Computed values

According to r2SCAN meta-GGA, In2Ta2NbSe6 (space group #155) has an elastic constant C11 of 122 GPa, an elastic constant C12 of 30.1 GPa, an elastic constant C13 of 5.9 GPa, an elastic constant C33 of 18.3 GPa, an elastic constant C44 of 13.1 GPa and an elastic constant C14 of 0.2 GPa.
At the r2SCAN meta-GGA level, Ti3NiIr2InAl2 (space group #38) shows an elastic constant C11 of 259 GPa, an elastic constant C12 of 126 GPa, an elastic constant C13 of 106 GPa, an elastic constant C22 of 292 GPa, an elastic constant C23 of 134 GPa and an elastic constant C33 of 306 GPa.